Task: estimate the phonons alone in r²SCAN, at 300 K result for Na5Ca2 in I4/mmm, no. 139 (remark: relaxed again to a c axis 7% shorter than its try's).
Answer: electron λ_mfp (300 K, r2SCAN, any SOC correction applied) 31.6 nm and phonon contribution to the electrical resistivity at 300 K at the r2SCAN level, with any spin-orbit coupling (SOC) correction included 5.31 μΩ cm

Experiment gives Ta2N (hexagonal, P63/mmc) a resistivity of 263 μΩ cm.
Task: estimate the the Boltzmann equation for a metal (on r²SCAN's electron-phonon coupling, with PBEsol's spin-orbit correction) result for Ta2N in P-3m1, no. 164.
Answer: electron λ_mfp (300 K, r2SCAN, any SOC correction applied) 5.5 nm, phonon-limited electrical resistivity at 300 K 19.30 μΩ cm, r2SCAN square-wire resistivity ρ (w = 8 nm, T = 300 K, any SOC correction included) 22.5 μΩ cm, electron Drude lifetime τD at T = 300 K from r2SCAN, with spin–orbit correction if any 6.7 fs, ratio of worst-direction to best-direction resistivity in r2SCAN, after any SOC correction 1.82 and lowest principal value of ρe-ph at 300 K from r2SCAN with any correction for spin-orbit interaction 13.52 μΩ cm

Q: What does the Boltzmann equation for a metal (on r²SCAN's electron-phonon coupling, with PBEsol's spin-orbit correction) give for Al2Hf5N3 in R-3m, no. 166?
A: The electron λ_mfp (300 K, r2SCAN, any SOC correction applied) is 5.5 nm, the phonon contribution to the electrical resistivity at 300 K at the r2SCAN level, with any spin-orbit coupling (SOC) correction included is 41.04 μΩ cm, the r2SCAN square-wire resistivity ρ (w = 8 nm, T = 300 K, any SOC correction included) is 53.9 μΩ cm, the electron Drude lifetime τD at T = 300 K from r2SCAN, with spin–orbit correction if any is 11.6 fs, the ratio of worst-direction to best-direction resistivity in r2SCAN, after any SOC correction is 1.59 and the lowest principal value of ρe-ph at 300 K from r2SCAN with any correction for spin-orbit interaction is 35.97 μΩ cm.

Q: What does phonons alone in r²SCAN, at 300 K give for ScRu2Al in P4/mmm, no. 123?
A: The electron λ_mfp (300 K, r2SCAN, any SOC correction applied) is 6.2 nm and the phonon-limited electrical resistivity at 300 K is 13.10 μΩ cm.

Task: estimate the phonons alone in r²SCAN, at 300 K result for La2Pd4Si3P in P4mm, no. 99.
Answer: electron λ_mfp (300 K, r2SCAN, any SOC correction applied) 6.2 nm and phonon-limited electrical resistivity at 300 K 24.23 μΩ cm

Task: estimate the the Boltzmann equation for a metal (on r²SCAN's electron-phonon coupling, with PBEsol's spin-orbit correction) result for NaTaB4 in P6/mmm.
Answer: electron λ_mfp (300 K, r2SCAN, any SOC correction applied) 41.9 nm, phonon-limited electrical resistivity at 300 K 10.63 μΩ cm, r2SCAN square-wire resistivity ρ (w = 8 nm, T = 300 K, any SOC correction included) 34.0 μΩ cm, electron Drude lifetime τD at T = 300 K from r2SCAN, with spin–orbit correction if any 53.9 fs, ratio of worst-direction to best-direction resistivity in r2SCAN, after any SOC correction 7.27 and lowest principal value of ρe-ph at 300 K from r2SCAN with any correction for spin-orbit interaction 7.57 μΩ cm

Q: What does phonons alone in r²SCAN, at 300 K give for Sr2Zn3Al in P-6m2, no. 187?
A: The electron λ_mfp (300 K, r2SCAN, any SOC correction applied) is 5.1 nm and the phonon contribution to the electrical resistivity at 300 K at the r2SCAN level, with any spin-orbit coupling (SOC) correction included is 27.26 μΩ cm.

Task: estimate the phonons alone in r²SCAN, at 300 K result for Ti2Rh6B in Fm-3m.
Answer: electron λ_mfp (300 K, r2SCAN, any SOC correction applied) 7.1 nm and phonon-limited electrical resistivity at 300 K 17.63 μΩ cm

Q: What does phonons alone in r²SCAN, at 300 K give for SrCa3Cu in P21/m?
A: The electron λ_mfp (300 K, r2SCAN, any SOC correction applied) is 11.0 nm and the phonon contribution to the electrical resistivity at 300 K at the r2SCAN level, with any spin-orbit coupling (SOC) correction included is 22.71 μΩ cm.

Task: estimate the the Boltzmann equation for a metal (on r²SCAN's electron-phonon coupling, with PBEsol's spin-orbit correction) result for HfGeSe in P4/nmm, no. 129.
Answer: electron λ_mfp (300 K, r2SCAN, any SOC correction applied) 23.5 nm, phonon contribution to the electrical resistivity at 300 K at the r2SCAN level, with any spin-orbit coupling (SOC) correction included 26.75 μΩ cm, r2SCAN square-wire resistivity ρ (w = 8 nm, T = 300 K, any SOC correction included) 83.7 μΩ cm, electron Drude lifetime τD at T = 300 K from r2SCAN, with spin–orbit correction if any 37.2 fs, ratio of worst-direction to best-direction resistivity in r2SCAN, after any SOC correction 5.55 and lowest principal value of ρe-ph at 300 K from r2SCAN with any correction for spin-orbit interaction 19.44 μΩ cm

Q: What does phonons alone in r²SCAN, at 300 K give for ZrNbAl6 in P4/mmm, no. 123?
A: The electron λ_mfp (300 K, r2SCAN, any SOC correction applied) is 17.5 nm and the phonon-limited electrical resistivity at 300 K is 17.80 μΩ cm.

Q: What does the Boltzmann equation for a metal (on r²SCAN's electron-phonon coupling, with PBEsol's spin-orbit correction) give for AgSn4Se5 in I4/m?
A: The electron λ_mfp (300 K, r2SCAN, any SOC correction applied) is 3.2 nm, the phonon contribution to the electrical resistivity at 300 K at the r2SCAN level, with any spin-orbit coupling (SOC) correction included is 99.48 μΩ cm, the r2SCAN square-wire resistivity ρ (w = 8 nm, T = 300 K, any SOC correction included) is 75.8 μΩ cm, the Drude scattering time τ at 300 K is 4.78 fs, the ratio of worst-direction to best-direction resistivity in r2SCAN, after any SOC correction is 2.65 and the lowest principal value of ρe-ph at 300 K from r2SCAN with any correction for spin-orbit interaction is 58.19 μΩ cm.

Task: estimate the phonons alone in r²SCAN, at 300 K result for KAg3In2 in Cmcm, no. 63.
Answer: electron λ_mfp (300 K, r2SCAN, any SOC correction applied) 9.0 nm and phonon contribution to the electrical resistivity at 300 K at the r2SCAN level, with any spin-orbit coupling (SOC) correction included 36.81 μΩ cm

Task: estimate the the Boltzmann equation for a metal (on r²SCAN's electron-phonon coupling, with PBEsol's spin-orbit correction) result for Hf4N5 in I4/m.
Answer: electron λ_mfp (300 K, r2SCAN, any SOC correction applied) 4.5 nm, phonon contribution to the electrical resistivity at 300 K at the r2SCAN level, with any spin-orbit coupling (SOC) correction included 59.64 μΩ cm, r2SCAN square-wire resistivity ρ (w = 8 nm, T = 300 K, any SOC correction included) 68.9 μΩ cm, electron Drude lifetime τD at T = 300 K from r2SCAN, with spin–orbit correction if any 6.0 fs, ratio of the largest to the smallest principal resistivity 1.42 and phonon-limited electrical resistivity at 300 K in the lowest-resistivity direction 47.78 μΩ cm

Q: What does phonons alone in r²SCAN, at 300 K give for ScNi4P2 in P42/mnm?
A: The electron λ_mfp (300 K, r2SCAN, any SOC correction applied) is 4.0 nm and the phonon-limited electrical resistivity at 300 K is 44.31 μΩ cm.

Task: estimate the phonons alone in r²SCAN, at 300 K result for Zr6ZnIn5 in Cmmm, no. 65.
Answer: electron λ_mfp (300 K, r2SCAN, any SOC correction applied) 6.4 nm and phonon contribution to the electrical resistivity at 300 K at the r2SCAN level, with any spin-orbit coupling (SOC) correction included 22.07 μΩ cm